First-principles data

| Crystal | Space group | Case | Method | Remark | EA [eV] |
|---|---|---|---|---|---|
| LaTlI | - | freestanding sheet | r2SCAN | - | 3.49 |
| ScPoBr | Pmmn, no. 59 | freestanding sheet, 1L nanosheet | rVV10 | - | 4.59 |
| HgGa4As4S (11-20) | R3m, no. 160 | 8.0 Å thick film | r2SCAN+rVV10 | - | 3.89 |
| V2Se3 (001) | P-1, no. 2 | 7.8 Å thick film | HSEsol | not the ground state; doubtful: this k-mesh is coarse for a metal | 4.85 |